Compound  Symmetry  Case  Functional  Remark  Result
orthorhombic Sr<sub>3</sub>MnN<sub>3</sub>  #63  platinum-for-manganese substitution, 1 in 4  rMS-RPBEl  -  total spin moment per cell 0.999 μB; largest on-site spin moment 1.405 μB
hexagonal Rb<sub>3</sub>OI  #194  neutral vacancy on the iodine sublattice, 30-atom cell  WC  doubtful: the moment doesn't fit the electron count, so bands are partly filled on this k-mesh  total spin moment per cell 0.750 μB; largest on-site spin moment 0.003 μB
monoclinic ZrTiGe<sub>4</sub>O<sub>12</sub>  #5  neutral titanium interstitial, 36-atom cell  GGA-PBEsol  doubtful: two programs disagree under PBEsol  total spin moment per cell 2 μB
Cs2As3  Fmmm  Sn substituting for As (site 2 of 2), 1 in 18  GGA-PBEsol  doubtful: the moment doesn't fit the electron count, so bands are partly filled on this k-mesh  total spin moment per cell 0.557 μB; largest on-site spin moment 0.071 μB
Cd3ZnS2Te2  P3m1  neutral Zn vacancy, 32-atom cell  r2SCAN+rVV10  doubtful  total spin moment per cell 0.222 μB; largest on-site spin moment 0.064 μB
hexagonal Pt<sub>2</sub>B  #194  cobalt-for-platinum substitution, 1 in 16  r²SCAN  doubtful  total spin moment per cell 1.759 μB
trigonal Ba<sub>3</sub>MgTaNbO<sub>9</sub>  #156  neutral vacancy on the barium sublattice (site 2 of 3), 30-atom cell  r2SCAN+D3(BJ)  doubtful: the cell isn't fully relaxed  total spin moment per cell 2 μB; largest on-site spin moment 0.357 μB
rhombohedral Ce<sub>2</sub>SeF<sub>4</sub>  #166  chlorine-for-fluorine substitution (6-fold site), 25% Cl  r2SCAN-L  -  total spin moment per cell 2 μB; largest on-site spin moment 0.989 μB
monoclinic Sr<sub>2</sub>MnZnO<sub>2</sub>S<sub>2</sub>  #8  gallium-for-zinc substitution, 1 in 4  GGA-PBEsol  doubtful  total spin moment per cell 0.075 μB; largest on-site spin moment 3.533 μB
Ga2AlP3  Cc  neutral Al vacancy, 48-atom cell  WC  doubtful: the moment doesn't fit the electron count, so bands are partly filled on this k-mesh  total spin moment per cell 1.514 μB; largest on-site spin moment 0.493 μB
monoclinic Mg<sub>2</sub>Cd<sub>4</sub>SSe<sub>5</sub>  #6  antimony-for-selenium substitution (site 1 of 5), 1 in 10  r2SCAN+D3(BJ)  -  total spin moment per cell 1 μB; largest on-site spin moment 0.339 μB
orthorhombic MgZrTiO<sub>5</sub>  #36  nitrogen-for-oxygen substitution (site 5 of 5), 5% N  r²SCAN  -  total spin moment per cell 1 μB; largest on-site spin moment 0.664 μB
Ca<sub>2</sub>PbBr<sub>6</sub>  -  selenium-for-bromine substitution (next to 1 Ca and 2 Pb) in a sheet, 1 in 18  r²SCAN  -  total spin moment per cell 1 μB; largest on-site spin moment 0.487 μB
trigonal MgHgZnSe<sub>3</sub>  #156  thallium-for-mercury substitution, 1 in 4  vdW-DF2  doubtful: the moment doesn't fit the electron count, so bands are partly filled on this k-mesh  total spin moment per cell 0.554 μB; largest on-site spin moment 0.115 μB
beta-HgS  #216  silver-for-mercury substitution, 1 in 27  r²SCAN  doubtful  total spin moment per cell 0.494 μB; largest on-site spin moment 0.054 μB
triclinic BaZn<sub>2</sub>B<sub>2</sub>O<sub>6</sub>  #2  silver-for-zinc substitution, 1 in 6  r²SCAN  -  total spin moment per cell 1 μB; largest on-site spin moment 0.357 μB